## Sc₂InAlN₄ [No. 65], -2% biaxial strain in the (100) plane
DFT (r2SCAN) results
energy relative to the unstrained cell: 14.15 meV/atom
mean in-plane stress, positive in tension: -10.27 GPa

## magnesium oxide (MgO) [No. 225], +3% shear strain between [001] and [110]
DFT (r2SCAN) results
energy relative to the unstrained cell: 4.089 meV/atom
shear stress: 4.701 GPa

## BeZn₃S₂Se₂ [No. 35], -1% biaxial strain in the (001) plane
PET-OMat-S (machine-learned potential) results
energy relative to the unstrained cell: 1.226 meV/atom
mean in-plane stress, positive in tension: -0.982 GPa

## ScAgSe₂ [No. 160], +3% uniaxial strain along [0001]
MS-B86bl results
energy relative to the unstrained cell: 5.712 meV/atom
uniaxial stress, positive in tension: 2.563 GPa

## Ga₆P₂As₃Sb [No. 115], +3% biaxial strain in the (001) plane
GFN1-xTB (tight binding) results
energy relative to the unstrained cell: 11.01 meV/atom
mean in-plane stress, positive in tension: 2.324 GPa

## Al2SSe2 [Cc], -1% biaxial strain in the (010) plane
DFT (r2SCAN) results
energy relative to the unstrained cell: 1.169 meV/atom
mean in-plane stress, positive in tension: -0.782 GPa

## TiS3 [Cmcm], +1.5% biaxial strain in the (010) plane, other dimensions held
DFT-LDA results
energy relative to the unstrained cell: 4.343 meV/atom
mean in-plane stress, positive in tension: 2.573 GPa

## In₄N₂PAs [No. 82], +3% biaxial strain in the (001) plane, other dimensions held
optB88-vdW results
energy relative to the unstrained cell: 18.95 meV/atom
mean in-plane stress, positive in tension: 4.612 GPa